Calculated properties

Cs2CaCdBi2 (P-4m2) by r2SCAN shifted to the HSE06 gap + SOC → theoretical energy difference ΔE (absorption onset minus band gap) 0.24 eV, direct absorption onset at α = 10 μm⁻¹ 1.54 eV, α$_{direct}$ at λ = 589 nm 23 per μm, ideal solar cell efficiency η (thickness L = 0.5 μm, direct absorption) 5.2 %
MnGa$_2$WO$_8$ (Cmmm, no. 65) by r2SCAN+U shifted to the HSE06 gap → theoretical energy difference ΔE (absorption onset minus band gap) 0.67 eV, direct absorption onset at α = 10 μm⁻¹ 3.50 eV, α$_{direct}$ at λ = 589 nm 0.00 per μm, ideal solar cell efficiency η (thickness L = 0.5 μm, direct absorption) 4.2 %